Computed values

Within r²SCAN+rVV10, a single Ir adatom on Cu(100) is found to have an exchange-reaction energy with a surface atom of -1.143 eV.